{"compound": "YAG (Y3Al5O12)", "space_group": "Ia-3d, #230", "system": "iron substitutional on aluminum, 24d Wyckoff site with 4 oxygen neighbors, average site–O distance 1.77 Å", "method": "DFT-r2SCAN", "N_unpaired (q = +3)": 2, "N_unpaired (q = +2)": 3, "N_unpaired (q = +1)": 4, "N_unpaired (q = 0)": 5, "N_unpaired (q = -1)": 4, "N_unpaired (q = -2)": 3}
{"compound": "HfZrO4", "space_group": "Cmmm", "system": "Cd on Zr's site", "method": "DFT-r2SCAN", "N_unpaired (q = +1)": 1, "N_unpaired (q = 0)": 0.0, "N_unpaired (q = -1)": 1, "N_unpaired (q = -2)": 0.0}